Simulation summary

TiGeTe6 (space group C2/m) by r2SCAN+rVV10 → crystallographic density Dx 6.17 g/cm^3, E_hull (compound itself excluded from the hull) -13 meV per atom, cohesion energy 3.34 eV per atom [experimental value: TiGeTe6 (monoclinic): density 6.39 g/cm³ (single crystal, 113 K, X-ray density)]
ScBiTe3 (space group R3m) by HSE06 → computed smallest valence-to-conduction band separation at the same k-point 1.30 eV
Cs3IO5 (space group P4/nmm), (110) surface plane by r2SCAN → γ_surf 0.3 J m-2
Sn3Zr5C (space group P63/mcm), (10-10) surface plane by r2SCAN → C adsorption energy (r2SCAN) 1.95 eV